Simulation summary

| crystal | space group | method | shortest C–H distance [Å] | shortest C–N distance [Å] | shortest C–O distance [Å] | NN N–N separation [Å] | NN C–C separation [Å] | shortest C–Cl distance [Å] |
|---|---|---|---|---|---|---|---|---|
| C<sub>18</sub>H<sub>13</sub>Cl<sub>2</sub>N<sub>3</sub>OS | P-1 | r2SCAN+rVV10 | 1.07 | 1.29 | 1.35 | 1.35 | 1.38 | 1.72 |